Calculated properties

Compound  Symmetry  System  Theory  Remark  Result
initially bare α-quartz SiO2(0001), closed by siloxane bridges, after adsorbing 3.5 HBr per nm²  -  1.44 nm² cell  r2SCAN+rVV10  a rebuilt layer, which a real surface needn't reach  mean Bader charge before the modification, lifted surface O bonded to 1 H of the added atoms -1.67 e; Bader charge after modification (mean), lifted surface O bonded to 1 added H -1.44 e; initial mean length of the O–Si back bonds that survive modification, for surface O that ends up lifted and bonded to 1 added H 1.606 angstrom; O–Si bond length following modification, averaged over the intact back bonds of raised surface O bonded to 1 added H 1.627 angstrom
β-Si<sub>3</sub>N<sub>4</sub>  -  manganese incorporated on the silicon sublattice, charge -2, spin 5/2, about Cs symmetry, nucleus: N with 2 Si at 1.65 Å and 1 Mn at 1.98 Å, 1.98 Å from the atom with the most spin  r2SCAN on HSE06 geometries  -  quadrupolar coupling constant C<sub>Q</sub> for nitrogen-14 1.38 MHz; Voronoi atomic spin population ρ 0.093 electrons
clean Ru(0001) surface  -  surface Ru atom (bonded to 9 Ru, and to C and Co of the adsorbate; 0.1 Å above the adsorbate-free surface's top heavy atom; one of 2 alike) beside intact adsorbed CoCp(CO)2, surface concentration Γ = 0.99 nm⁻²  r2SCAN on r2SCAN+rVV10 geometries  at best metastable, as a reacted form is lower  Ru Bader charge (ground state) 0.05 e; Bader charge on core-ionised Ru, counting the hole's positive charge -0.25 e
Al<sub>3</sub>Ir  P6<sub>3</sub>/mmc  randomly placed Al atoms on Ir sites, defect-to-lattice-site ratio 6.2:100, corresponding to 25% of the iridium positions  PBEsol  the perfect host distorts too; the lattice partly rebuilt itself on relaxing; a cell changed shape, which a film might not allow  shortest Ir–Ir distance 4.00 angstrom; minimum Ir–Al nearest-neighbor distance 2.43 angstrom; shortest Al–Al distance 2.51 angstrom